Crystal & Symmetry & Functional & Result \\
\hline
NbCoAl & Amm2 & r2SCAN meta-GGA & largest spin moment within a sphere 1.32 μB \\
Co1 Pu2 Rb1 S4 & No. 63 & HSE06 hybrid DFT & computed band gap 0.7 eV \\